| crystal | space group | case | method | remark | result |
|---|---|---|---|---|---|
| ZrHfN2 | R-3m | on the lattice of YHfN2 | r2SCAN+SOC | - | density of states within about 0.2 eV of the Fermi level 0.333 states/eV per atom; mean Fermi velocity 7.409 10⁵ m/s |
| SnS2 | Pnnm | - | r²SCAN | - | volume 26.3 Å³/atom |
| monoclinic La3YB4S12 | Pm | - | rSCAN | doubtful: it includes the strain energy of another functional's geometry | energy of formation -1.33 eV/atom |
| orthorhombic ordered Mo0.5W0.5O3 | Cmm2 | - | PBE0 | - | theoretical band gap 3.23 eV |